Simulation summary

| compound | case | theory | remark | result |
|---|---|---|---|---|
| reaction Al(C2H5)2(Cp)* → Al(C2H5)2* + (Cp)* on Al/Ir-terminated IrAl(110) | - | r²SCAN+rVV10//rev-vdW-DF2 | this method puts whole depositions too far uphill | ΔE_rxn (species adsorbed separately) 0.35 eV |
| organosilicate glass (SiCOH) with CH3/Si = 1 (Si22C22O33H66 model) | reaction Si-CH3 + H2O → Si-OH + CH4 of one molecule with one Si-CH3 bond, one bond chosen as representative, 1.84 Å long, coordination 3 O + 1 C at the attacked Si and 3 H + 1 Si at the leaving C, angles to the bond at that C 111°, 111°, 111° | r²SCAN+rVV10 | this method missed its lab check on reaction energies; the glass is a bond-switching model | overall reaction energy from the separated molecule and glass to the reacted glass and gaseous by-product (negative if exothermic) -1.21 eV |